Computed values

* w-GaN:B with B at 4.17% of cation sites, (0001) layer biaxially strained by 0%, one Ga46B2N48 quasirandom cell, no configurational averaging: DFT (LDA) (remark: the same calculation in r2SCAN+rVV10 missed its lab check) high-frequency dielectric constant perpendicular to the c axis 5.64, ε_∞ parallel to c 5.82
* wurtzite AlN alloyed with Mg and Ta at 25% and 12.5% of the cation sites, respectively, (0001) layer biaxially strained by -2%, one Al30Mg12Ta6N48 quasirandom cell, no configurational averaging: DFT (LDA) (remark: the same calculation in r2SCAN+rVV10 missed its lab check) high-frequency dielectric constant perpendicular to the c axis 5.12, ε_∞ parallel to c 5.55
* w-AlN:Sc with Sc at 33.3% of cation sites, (0001) layer biaxially strained by +2%, one Al32Sc16N48 quasirandom cell, no configurational averaging: DFT (PBEsol) (remark: the same calculation in r2SCAN+rVV10 missed its lab check) high-frequency dielectric constant perpendicular to the c axis 5.46, ε_∞ parallel to c 5.85
* w-AlN:Ga with Ga at 50% of cation sites, zero stress, one Al24Ga24N48 special quasirandom structure (SQS): DFT (r2SCAN) (remark: the same calculation in r2SCAN+rVV10 missed its lab check) high-frequency dielectric constant perpendicular to the c axis 4.72, ε_∞ parallel to c 4.89
* wurtzite Al0.67Sc0.33N with P on 2.08% of the anion sites, stress-free, one quasi-random Al32Sc16PN47 cell: DFT (LDA) (remark: the same calculation in r2SCAN+rVV10 missed its lab check) high-frequency dielectric constant perpendicular to the c axis 5.49, ε_∞ parallel to c 5.84
* wurtzite GaN with Sc on 33.3% of the cation sites, with the dopants filling whole columns along c, stress-free, Ga32Sc16N48 cell: DFT (LDA) (remark: the same calculation in r2SCAN+rVV10 missed its lab check) high-frequency dielectric constant perpendicular to the c axis 6.18, ε_∞ parallel to c 6.27
* wurtzite AlN with Mg on 16.7% of the cation sites and Sn on 16.7% of the cation sites, stress-free, one quasi-random Al32Mg8Sn8N48 cell: DFT (r2SCAN) (remark: the same calculation in r2SCAN+rVV10 missed its lab check) high-frequency dielectric constant perpendicular to the c axis 4.70, ε_∞ parallel to c 4.92
* wurtzite GaN alloyed with Mg and Si at 8.33% and 8.33% of the cation sites, respectively, (0001) layer biaxially strained by -2%, one Ga40Mg4Si4N48 quasirandom cell, no configurational averaging: r2SCAN+rVV10 (remark: this method missed its lab check) high-frequency dielectric constant perpendicular to the c axis 5.08, ε_∞ parallel to c 5.39
* w-Al0.83Sc0.17N:Ga with Ga at 50% of cation sites, zero stress, one Ga24Al16Sc8N48 special quasirandom structure (SQS): r2SCAN+rVV10 (remark: this method missed its lab check) high-frequency dielectric constant perpendicular to the c axis 5.17, ε_∞ parallel to c 5.33
* wurtzite GaN alloyed with Be and Si at 8.33% and 8.33% of the cation sites, respectively, zero stress, one Ga40Be4Si4N48 special quasirandom structure (SQS): hybrid DFT (HSE06) (remark: the same calculation in r2SCAN+rVV10 missed its lab check) high-frequency dielectric constant perpendicular to the c axis 4.97, ε_∞ parallel to c 5.13
* w-ZnO:Mg with Mg at 16.7% of cation sites, (0001) layer biaxially strained by -2%, one Zn40Mg8O48 quasirandom cell, no configurational averaging: DFT (LDA) (remark: the same calculation in r2SCAN+rVV10 missed its lab check) high-frequency dielectric constant perpendicular to the c axis 4.40, ε_∞ parallel to c 4.56
* w-Al0.67Sc0.33N:In with In at 8.33% of cation sites, zero stress, one Al28Sc16In4N48 special quasirandom structure (SQS): DFT (r2SCAN) (remark: the same calculation in r2SCAN+rVV10 missed its lab check) high-frequency dielectric constant perpendicular to the c axis 5.12, ε_∞ parallel to c 5.38
* w-GaN:Sc with Sc at 16.7% of cation sites, (0001) layer biaxially strained by +2%, one Ga40Sc8N48 quasirandom cell, no configurational averaging: DFT (PBEsol) (remark: the same calculation in r2SCAN+rVV10 missed its lab check) high-frequency dielectric constant perpendicular to the c axis 6.21, ε_∞ parallel to c 6.33
* w-Ga0.75Sc0.25N:Y with Y at 12.5% of cation sites, zero stress, one Ga30Sc12Y6N48 special quasirandom structure (SQS): hybrid DFT (HSE06) (remark: the same calculation in r2SCAN+rVV10 missed its lab check) high-frequency dielectric constant perpendicular to the c axis 5.46, ε_∞ parallel to c 5.62
* wurtzite GaN alloyed with Li and Zr at 4.17% and 8.33% of the cation sites, respectively, zero stress, one Ga42Zr4Li2N48 special quasirandom structure (SQS): hybrid DFT (HSE06) (remark: the same calculation in r2SCAN+rVV10 missed its lab check) high-frequency dielectric constant perpendicular to the c axis 5.28, ε_∞ parallel to c 5.43
* w-AlN:B with B at 4.17% of cation sites, zero stress, one Al46B2N48 special quasirandom structure (SQS): DFT (PBEsol) (remark: the same calculation in r2SCAN+rVV10 missed its lab check) high-frequency dielectric constant perpendicular to the c axis 4.58, ε_∞ parallel to c 4.81
* wurtzite AlN alloyed with Ca and Si at 16.7% and 16.7% of the cation sites, respectively, (0001) layer biaxially strained by -1%, one Al32Ca8Si8N48 quasirandom cell, no configurational averaging: r2SCAN+rVV10 (remark: this method missed its lab check) high-frequency dielectric constant perpendicular to the c axis 4.47, ε_∞ parallel to c 4.62
* w-ZnO:Be with Be at 33.3% of cation sites, zero stress, one Zn32Be16O48 special quasirandom structure (SQS): DFT (PBEsol) (remark: the same calculation in r2SCAN+rVV10 missed its lab check) high-frequency dielectric constant perpendicular to the c axis 4.13, ε_∞ parallel to c 4.23
* wurtzite-structure AlN alloyed with In at 25% cation-site occupancy, In atoms filling entire columns along c, no external stress, supercell composition Al36In12N48: r2SCAN+rVV10 (remark: this method missed its lab check) high-frequency dielectric constant perpendicular to the c axis 4.80, ε_∞ parallel to c 5.00
* wurtzite GaN with Ca on 33.3% of the cation sites and Ta on 16.7% of the cation sites, stress-free, one quasi-random Ga24Ca16Ta8N48 cell: r2SCAN+rVV10 (remark: this method missed its lab check) high-frequency dielectric constant perpendicular to the c axis 5.84, ε_∞ parallel to c 5.93
* wurtzite AlN alloyed with Li and Si at 12.5% and 25% of the cation sites, respectively, zero stress, one Al30Si12Li6N48 special quasirandom structure (SQS): hybrid DFT (HSE06) (remark: the same calculation in r2SCAN+rVV10 missed its lab check) high-frequency dielectric constant perpendicular to the c axis 4.17, ε_∞ parallel to c 4.34
* wurtzite Al0.67Sc0.33N alloyed with Zn and Hf at 4.17% and 4.17% of the cation sites, respectively, zero stress, one Al28Sc16Hf2Zn2N48 special quasirandom structure (SQS): DFT (r2SCAN) (remark: the same calculation in r2SCAN+rVV10 missed its lab check) high-frequency dielectric constant perpendicular to the c axis 5.14, ε_∞ parallel to c 5.42
* wurtzite AlN alloyed with Zn and Hf at 8.33% and 8.33% of the cation sites, respectively, (0001) layer biaxially strained by -1%, one Al40Zn4Hf4N48 quasirandom cell, no configurational averaging: DFT (LDA) (remark: the same calculation in r2SCAN+rVV10 missed its lab check) high-frequency dielectric constant perpendicular to the c axis 4.93, ε_∞ parallel to c 5.27
* wurtzite-structure AlN alloyed with Y at 25% cation-site occupancy, Y atoms filling entire columns along c, no external stress, supercell composition Al36Y12N48: DFT (LDA) (remark: the same calculation in r2SCAN+rVV10 missed its lab check) high-frequency dielectric constant perpendicular to the c axis 5.41, ε_∞ parallel to c 5.35
* wurtzite AlN alloyed with Ca and Hf at 16.7% and 16.7% of the cation sites, respectively, (0001) layer biaxially strained by 0%, one Al32Ca8Hf8N48 quasirandom cell, no configurational averaging: DFT (r2SCAN) (remark: the same calculation in r2SCAN+rVV10 missed its lab check) high-frequency dielectric constant perpendicular to the c axis 4.92, ε_∞ parallel to c 5.09
* wurtzite-structure Zn0.67Mg0.33O with 12.5% cation-site occupancy by aluminum and 6.25% charge-compensating metal-site vacancies, zero stress, one Zn23Mg16Al6O48 special quasirandom structure (SQS): DFT (r2SCAN) (remark: the same calculation in r2SCAN+rVV10 missed its lab check) high-frequency dielectric constant perpendicular to the c axis 3.33, ε_∞ parallel to c 3.40
* w-Al0.75Sc0.25N:(Si,C) with Si substituting 4.17% of cations and C substituting 4.17% of anions, zero stress, one Al34Sc12Si2C2N46 special quasirandom structure (SQS): r2SCAN+rVV10 (remark: this method missed its lab check) high-frequency dielectric constant perpendicular to the c axis 4.90, ε_∞ parallel to c 5.15
* w-GaN:Lu with Lu at 33.3% of cation sites, (0001) layer biaxially strained by -2%, one Ga32Lu16N48 quasirandom cell, no configurational averaging: DFT (r2SCAN) (remark: the same calculation in r2SCAN+rVV10 missed its lab check) high-frequency dielectric constant perpendicular to the c axis 5.74, ε_∞ parallel to c 5.90
* w-GaN:Sc with Sc at 25% of cation sites, (0001) layer biaxially strained by -2%, one Ga36Sc12N48 quasirandom cell, no configurational averaging: r2SCAN+rVV10 (remark: this method missed its lab check) high-frequency dielectric constant perpendicular to the c axis 5.60, ε_∞ parallel to c 5.82
* wurtzite GaN with Sb on 25% of the cation sites, stress-free, one quasi-random Ga36Sb12N48 cell: r2SCAN+rVV10 (remark: this method missed its lab check) high-frequency dielectric constant perpendicular to the c axis 8.05, ε_∞ parallel to c 8.50
* wurtzite GaN alloyed with Li and Hf at 12.5% and 25% of the cation sites, respectively, zero stress, one Ga30Hf12Li6N48 special quasirandom structure (SQS): DFT (LDA) (remark: the same calculation in r2SCAN+rVV10 missed its lab check) high-frequency dielectric constant perpendicular to the c axis 6.21, ε_∞ parallel to c 6.58
* w-ZnO:Mg with Mg at 8.33% of cation sites, zero stress, one Zn44Mg4O48 special quasirandom structure (SQS): hybrid DFT (HSE06) (remark: the same calculation in r2SCAN+rVV10 missed its lab check) high-frequency dielectric constant perpendicular to the c axis 3.62, ε_∞ parallel to c 3.67